Computed values

ordered Sn₀.₇₅Ge₀.₂₅ (C2/m, No. 12) | GGA-PBE | density of states within about 0.2 eV of the Fermi level 0.474 states/eV per atom
hexagonal boron nitride, +1% (0001) biaxial strain | non-SCC DFTB+LJ (tight binding) | electron effective mass 0.60 m_e
HfZrSi₂O₈ (Amm2, No. 38), P = 6 GPa | GLLB-SC | theoretical smallest direct gap 5.560 eV
NbMo (Pm-3m) | GGA-PBEsol (remark: doubtful: it includes the strain energy of another functional's geometry) | formation energy -0.12 eV/atom